Calculated properties

Within r²SCAN+rVV10, K2Mg2AsP [P4mm] is found to have a theoretical E_g^dir of 2.09 eV.
Cs2GeW3O12 [C2] was studied in DFT-HSE06, where its theoretical E_g^dir equals 4.21 eV, its theoretical band-gap energy (incl. SOC) equals 4.11 eV and its theoretical lowest direct bandgap including spin-orbit interaction equals 4.19 eV.